Computed values

Be on B's site next to interstitial H in cubic BAs (space group F-43m) (charge 0, atom: As with 3 B at 2.05 to 2.06 Å and 1 Be at 2.10 Å, 2.1 Å from the defect) was studied in PBEsol ΔSCF on r2SCAN geometries (remark: such values missed their lab check; one k-point can split like atoms by about 0.3 eV), where its binding-energy shift of the As 3d photoemission peak from its position in the defect-free material equals -0.46 eV.